DFT results

r2SCAN gives ordered Sn₀.₂₅Si₀.₂₅Ge₀.₅ in #8 an energy of mixing from SiGe and SnGe in the P63mc structure of 17.33 meV/atom.
LDA gives Sn₅SiGe₆ in #157 an energy of mixing from SiGe and SnGe in the P63mc structure of 8.21 meV/atom.